Calculated properties

Within harmonic transition-state theory on optB88-vdW//rev-vdW-DF2, the reaction NiCp2* → Ni(Cp)* + (Cp)* on Ni/Si-terminated NiSi(111) precovered with 5.2 Cl per nm² (1.54 nm² cell) (remark: the same calculation in rev-vdW-DF2 missed its lab check on clean surfaces' barriers; the layer rearranges into a higher form than its reference, and a lower one may exist; the search may have missed a lower arrangement of the layer; DFT didn't follow the whole path; may be too fast, as any rise to the separated fragments isn't counted) is found to have a log10 of the forward rate constant in s⁻¹ (200 °C) of -2.6, a log10 of the forward rate constant in s⁻¹ (300 °C) of 0.0 and a log10 of the forward rate constant in s⁻¹ (400 °C) of 1.9.
Ta on Ba's site in tetragonal BaTiO3 [P4mm] was studied in hybrid DFT (HSE06) (remark: the perfect host is probably unstable at 0 K; spin-orbit coupling matters here, and is left out; less sure for a partly filled d or f shell; the host's gap is unsure), where its transition level below conduction band (+3/+2) equals 0.27 eV.
An ordered monolayer of the sulfonic acid C8H18O3S (R-SO3H → RSO3* + ½ H2, R = octyl) on clean tantalum (110) surface was studied in BEEF-vdW on rev-vdW-DF2 geometries (remark: this kind of calculation missed its lab check), where its packing density with the lowest energy per molecule (out of 3.72, 4.35 and 5.21) equals 3.72 molecules/nm².
Within HSE06 on r2SCAN geometries, a Ga atom (bonded to 4 O; 3.54 Å from the defect) at an O vacancy (charge +2; the missing O was bonded to 1 In, 1 Ga and 2 Zn; nearest metals Zn at 2.2 Å, Zn at 2.4 Å, Ga at 2.5 Å, In at 2.6 Å and Ga at 3.5 Å) in amorphous InGaZnO4 (remark: such values missed their lab check; a learned potential made the glass) is found to have a quadrupole coupling C_Q of ⁷¹Ga of -6.4 MHz.
Within HSE06 ΔSCF on r2SCAN+rVV10 geometries, a C atom (bonded to 3 H and Al, and to Ga of the surface) of intact adsorbed AlMe3 on bare GaAs(110) (coverage 0.74 per nm²) (remark: not checked against measurements) is found to have a core-level C 1s binding-energy shift (relative to C bonded to 3 H and Al in gaseous AlMe3) of -0.55 eV.
N on O's site near the interface of amorphous Al2O3 on amorphous InGa3Zn2O8 (1.8 Å into the amorphous Al2O3 from interface 1, at a site bonded to 2 Al + 1 Ga, Fermi level at the VBM of amorphous InGa3Zn2O8, against N2 molecules and O2 molecules) was studied in hybrid DFT (HSE06) (remark: one site in one model; not checked against measurements), where its formation energy (charge +1) equals 2.87 eV, its formation energy (charge 0) equals 4.80 eV and its formation energy (charge -1) equals 7.26 eV.
Within HSE06 at r2SCAN's lattice, Sn-site Na neighboring interstitial H in tetragonal SnO (charge 0, C1 symmetry, local vibrational mode: the 3rd highest of 3, a bend or wag of H across its bond to O) is found to have a harmonic wavenumber of 800 cm-1.
Within RPBE//rev-vdW-DF2, the reaction Al(EtCp)* → Al* + (EtCp)* on Al-terminated NiAl(100) (remark: the barrier may be far too high, as the path may not begin at the reactant's lowest pose) is found to have an energy of the transition state relative to the gas-phase reactant of -1.10 eV.
a Ge vacancy near the SiO2/Si0.5Ge0.5(001) interface (Si0.5Ge0.5 strained to Si) (9.1 Å into the Si0.5Ge0.5 from interface 2, at a site bonded to 2 Ge + 2 Si) was studied in TASK (remark: one site in one model; a nearby site is lower; a lower state of another sort isn't counted; not converged with the cell's size; the same calculation in HSE06 missed its lab check), where its transition level above valence band of Si0.5Ge0.5 (-1/-2) equals 0.33 eV.
Ti-site Zn in tetragonal TiSrO3 [I4/mcm] (net spin 0 μB at charge 0 and 1 μB at charge -1) was studied in HISS (remark: one charge is never the lowest (negative U); one vibration describes it poorly; depends on the cell's size; may include a distortion of the host itself; such values missed their lab check), where its effective phonon energy (charge 0, along the 0/-1 configuration coordinate) equals 68 meV and its effective phonon energy (charge -1, along the 0/-1 configuration coordinate) equals 28 meV.
the protonolysis reaction Ta(CH3)(NH2)2Cl2(g) + NH3(g) → Ta(NH2)3Cl2(g) + CH4(g) was studied in ωB97M-V//ωB97X-D3(BJ), where its Eckart tunneling factor at the highest transition state (100 °C) equals 4.3, its Eckart tunneling factor at the highest transition state (200 °C) equals 2.3, its Eckart tunneling factor at the highest transition state (300 °C) equals 1.8 and its Eckart tunneling factor at the highest transition state (400 °C) equals 1.5.
Within DFT (r2SCAN), a Ga atom (bonded to 4 O; 3.43 Å from the defect) at an O vacancy (charge 0; the missing O was bonded to 3 Ga; nearest metals Ga at 1.5 Å, Ga at 1.6 Å, Ga at 2.4 Å, In at 3.4 Å and Ga at 3.4 Å) in amorphous oxide of In and Ga in the atomic ratio 1:1 (remark: not checked against measurements; a learned potential made the glass; with the core hole its sign may differ) is found to have an initial-state Ga 1s binding-energy shift (relative to its element's mean in the defect-free film) of 0.36 eV and an initial-state Ga 1s binding-energy shift (relative to the same atom without the defect) of -0.11 eV.
The reaction Si-O + HBr → Si-Br + H-O of one molecule with one Si-O bond in FSG (SiOF) with 7 at.% F (modeled as Si36F8O68) (at one 1.62 Å bond picked for a low transition state, with the attacked Si bonded to 1 F and 3 O, and the leaving O to 2 Si at an angle of 122° to the bond, at the transition state) was studied in r2SCAN+rVV10 (remark: the glass is a bond-switching model; the attacked bond doesn't fully break), where its distance from the attacked Si to the leaving O equals 1.75 Å, its distance from the attacked Si to the molecule's Br equals 2.79 Å, its distance from the molecule's Br to the transferred H equals 1.83 Å and its distance from the leaving O to the transferred H equals 1.08 Å.
Within hybrid DFT (HSE06), interstitial Si in triclinic Ge4Se3S [P-1] (an ordered alloy) (remark: a charge may not be stable; a lower state may be missing; this method missed its lab check) is found to have a transition level above valence band (+4/+2) of 0.11 eV and a transition level below conduction band (+4/+2) of 1.35 eV.
Within r2SCAN+rVV10, a C atom (bonded to 3 H and C) of intact adsorbed EtSH on amorphous HfO2 with 6.7 F per nm² (coverage 0.84 per nm²) (remark: one small patch, and a learned potential made the glass; the surface is metastable, as it has a lower form) is found to have a bond length C-H of 1.09 Å, a bond length C-C of 1.52 Å and a height above the adsorbate-free surface's top heavy atom of 0.5 Å.
An In atom (bonded to 6 O; 2.49 Å from the defect) at an O vacancy (charge +2; the missing O was bonded to 2 In and 1 Ga; nearest metals Ga at 1.8 Å, In at 2.0 Å, In at 2.5 Å, In at 3.4 Å and Zn at 3.5 Å) in non-crystalline In–Ga–Zn oxide with [In]:[Ga]:[Zn] = 3:1:1 was studied in LAK on r2SCAN geometries (remark: such values missed their lab check, which had only other elements; a learned potential made the glass; includes a lasting rearrangement of the glass), where its quadrupole coupling C_Q of ¹¹⁵In equals 170 MHz.
An O atom (bonded to 2 In and 2 Zn; 3.28 Å from the defect) at an O vacancy with one H 4.1 Å away (charge -1; as H on metal; the missing O was bonded to 1 In and 3 Zn; the metals nearest to the vacant site are In at 1.4 Å, Zn at 1.8 Å, Zn at 2.1 Å, Zn at 2.7 Å and Zn at 3.3 Å) in amorphous oxide of In and Zn in the atomic ratio 1:3 was studied in DFT (r2SCAN) (remark: not checked against measurements; a learned potential made the glass; it may ionize in a larger cell; metals trap two of the electrons, and in HSE06 such forms are almost never as stable as charge +1; without the cell's charged background, about 0.2 eV higher per unit of positive charge; with the core hole its sign may differ), where its initial-state O 1s binding-energy shift (relative to its element's mean in the defect-free film) equals -0.05 eV and its initial-state O 1s binding-energy shift (relative to the same atom without the defect) equals 0.04 eV.
the protonolysis reaction Al(C2H5)2I(g) + HI(g) → Al(C2H5)I2(g) + C2H6(g) was studied in transition-state theory with Eckart tunneling on PBE0-D3(BJ)//ωB97X-D3(BJ) (remark: the same calculation in ωB97M-V missed its lab check on rates), where its log10 of the rate constant in cm³ molecule⁻¹ s⁻¹ (100 °C, high-pressure limit) equals -12.7, its log10 of the rate constant in cm³ molecule⁻¹ s⁻¹ (200 °C, high-pressure limit) equals -12.9, its log10 of the rate constant in cm³ molecule⁻¹ s⁻¹ (300 °C, high-pressure limit) equals -12.9 and its log10 of the rate constant in cm³ molecule⁻¹ s⁻¹ (400 °C, high-pressure limit) equals -13.0.
the acid hydrolysis of the Si–C bond in SiF3-CH2CH2SiH3 (a cluster model of SiC or SiCO) by H3O⁺ in aqueous solution (3 further explicit waters, etchant at 1 mol/L, associative path) was studied in ωB97M-V/SMD//B3LYP-D4 (remark: this method missed its lab check; in ωB97M-V/SMD it lies below a neighboring minimum, so is no barrier from that side; probably too high, as the hydronium must stay beside the bond), where its Gibbs energy of the first transition state relative to the separated reactants (Si-O forms, 25 °C) equals 61.9 kJ/mol.
A C atom (bonded to 3 H and C; one of 4 alike) of intact adsorbed SiH2(NEt2)2 on hydroxylated monoclinic ZrO2 (-111) facet with 4.5 μ-OH groups per nm² (coverage 0.75 per nm²) was studied in r2SCAN ΔSCF on r2SCAN+rVV10 geometries (remark: its lab check passed, but had no case like this; a bond of the surface opens), where its core-level C 1s binding energy (from the vacuum level of the adsorbate-free surface, calibrated to one measured line) equals 289.57 eV.
A C atom (bonded to H, C and N; one of 2 alike) of intact adsorbed 1,3-dimethylimidazol-2-ylidene on bare Co(0001) (coverage 1.19 per nm²) was studied in RPBE ΔSCF on r2SCAN+rVV10 geometries (remark: not checked against measurements; the hole is probably overscreened in this small cell; a charge-transfer final state, so the main line may lie higher), where its core-level C 1s binding-energy shift (relative to C bonded to H, C and N in gaseous IMe, after adding the adsorbate-free surface's work function) equals -0.15 eV.
O-site N neighboring O-site N in zircon-type ZrSiO4 (charge 0, atom: Zr with 2 N at 2.07 to 2.24 Å and 6 O at 2.10 to 2.41 Å, 2.1 Å from the defect) was studied in PBEsol ΔSCF on r2SCAN geometries (remark: such values missed their lab check, which had only other elements), where its core-level Zr 3d binding-energy shift (relative to the perfect crystal) equals -1.01 eV.
A substitutional B atom neighboring interstitial Fe in Si (net spin 4 μB at charge +1 and 3 μB at charge 0) was studied in DD-r2SCAN (remark: such values missed their lab check), where its relaxation energy (charge +1, from the geometry of charge 0) equals 0.09 eV, its Huang Rhys factor (charge +1, from the geometry of charge 0) equals 3.8, its effective phonon energy (charge +1, along the +1/0 configuration coordinate) equals 23 meV, its relaxation energy (charge 0, from the geometry of charge +1) equals 0.10 eV, its Huang Rhys factor (charge 0, from the geometry of charge +1) equals 4.0 and its effective phonon energy (charge 0, along the +1/0 configuration coordinate) equals 24 meV.
Within ωB97M-V/SMD//B3LYP-D4 with no outer waters, the aqueous conversion of [Ge(H2PO4)(H2O)3]⁺ (seesaw, singlet, ligand bound by 1 phosphoryl O, protonated at phosphoryl O ×2) to [Ge(H2PO4)(H2O)2]⁺ (trigonal pyramidal, singlet, ligand bound by 1 phosphoryl O, protonated at phosphoryl O ×2) (balanced by liquid water; ligand, in any protonation state: phosphate) (remark: not checked against measurements) is found to have a standard Gibbs energy change at 25 °C of 8.6 kJ/mol.